DFT results

| compound | symmetry | theory | theoretical direct gap Eg,dir [eV] |
|---|---|---|---|
| Sc4AlN5 | C2/m | GGA-PBE | 1.318 |